Computed values

crystal, symmetry, system, method, remark, result
NiCuS4, C2/c, "ultrathin sheet, thickness of 2 layers", DFT (r2SCAN), -, theoretical energy band gap 0.00 eV
Ba3Mg6CuAg2In3, Fmm2, -, BLYP, -, theoretical energy band gap 0.00 eV
Mg6GaO8, Fm-3m, "neutral Va_Mg defect, relative to the pure elements, supercell of 30 atoms", hybrid DFT (HSE06), doubtful: it includes the strain energy of another functional's geometry, formation energy 10.72 eV
CaBiO2Cl, P21/m, "(010) surface, 10.2 Å film", SCAN+rVV10, doubtful: it includes the strain energy of another functional's geometry, surface energy 0.73 J/m^2